Calculated properties

hybrid DFT (HSE06) gives monoclinic trifluorosilanol (space group No. 7) a theoretical band gap of 8.80 eV.
DFT (r2SCAN) gives cubic Ba2PtBi (space group No. 225) a theoretical band gap of 0.00 eV.